Computed values

Q: What does r2SCAN+rVV10 give for the cesium nickel tin bromide Cs2NiSnBr6 (#225)?
A: The calculated direct band gap is 1.07 eV.

Task: estimate the HSE06 result for the lithium silver arsenide Li5AgAs2 (#160).
Answer: calculated direct band gap 1.36 eV

Task: estimate the HSE06 result for the sodium manganese nitride Na2MnN2 (#82).
Answer: calculated direct band gap 0.73 eV

Q: What does r2SCAN give for cobalt metaborate (#44)?
A: The calculated direct band gap is 1.95 eV.

Q: What does HSE06 give for Tl3Ge2F11 (#2)?
A: The calculated direct band gap is 5.87 eV.

Q: What does r2SCAN give for beta-manganese dioxide (#136)?
A: The calculated direct band gap is 1.07 eV.
Experiment gives it a band gap of 0.26 eV (β).

Q: What does r2SCAN give for K2LaIO6 (#225)?
A: The calculated direct band gap is 3.33 eV.

Q: What does HSE06 give for lithium beryllium silicate (#82)?
A: The calculated direct band gap is 8.49 eV.

Task: estimate the HSE06 result for the thallium yttrium sulfide TlYS2 (#164).
Answer: calculated direct band gap 3.05 eV

Task: estimate the HSE06 result for MoTeSe (#187).
Answer: calculated direct band gap 0.79 eV

Task: estimate the HSE06 result for TbNbO4 (C2/c) (remark: 4f levels left out).
Answer: calculated direct band gap 5.49 eV

Task: estimate the r2SCAN+rVV10 result for 2H-LiNbSe2 (P63/mmc).
Answer: calculated direct band gap 1.46 eV

Q: What does r2SCAN give for the bismuth molybdenum fluoride BiMoF6 (#225)?
A: The calculated direct band gap is 2.54 eV.

Task: estimate the HSE06 result for beryllium carbide (#225).
Answer: calculated direct band gap 5.15 eV

Q: What does r2SCAN give for LuMoO4(OH) (#15)?
A: The calculated direct band gap is 3.90 eV.

Task: estimate the HSE06 result for the rubidium copper oxide RbCuO2 (#63).
Answer: calculated direct band gap 3.43 eV